Calculated properties

Within DFT-PBEsol, the band of the rock of CH3 bonded to C (mixed with the C-C stretch of CH3 bonded to C; the 2nd highest in wavenumber of 3 such; 2 modes per cell) at the reacting site after the step O-HfCl3* + iPrOH → O-HfCl2(OiPr)* + HCl (earlier: HfCl4 binds at O-H and loses Cl as HCl) on (101) surface of α-cristobalite SiO2 with 4.9 Q³ silanols/nm² (1.6 nm² cell) (remark: not checked against measurements; another conformer than in r2SCAN+rVV10; the product may have lower forms; rough, from few k-points) is found to have an infrared intensity (per cell, summed over both in-plane directions) of 2.5 km/mol.
Within PBEsol ΔSCF on r2SCAN+rVV10 geometries, an F atom (bonded to Si of the surface; one of 2 alike) of reacted SF4 (split into F2S (on Ni) and 2 × F (on Si)) on bare Pnma-NiSi(010) (shortest cell edge along b) (coverage 0.89 per nm²) (remark: not checked against measurements; the thin slab distorts; the surface is metastable, as it has a lower form; other products may be lower) is found to have a core-level F 1s binding-energy shift (relative to F bonded to S in gaseous SF4, a mean over 4 such atoms, after adding the adsorbate-free surface's work function) of -4.14 eV.
F_O-Nb_Zr in monoclinic zirconia (space group P2_1/c, monoclinic) (charge +1, spin 1/2, on the O site with 3 Zr at a mean 2.09 Å, about C1 symmetry, nucleus: Nb with 6 O at 1.99 to 2.22 Å and 1 F at 2.23 Å, part of the defect and with the most spin) was studied in DD-PBE0 on HSE06 geometries (remark: transition-metal guests' couplings missed their lab check; the orbital term is left out, and may be large), where its axial ⁹³Nb hyperfine coupling b (A∥ = a + 2b) equals -109 MHz.
Within RPBE//rev-vdW-DF2, the CCHCH2CHC + O → CCHCHCHC + OH reaction with all species adsorbed on Pt(111) (remark: not checked against measurements) is found to have a reaction energy (each species adsorbed separately) of -0.10 eV.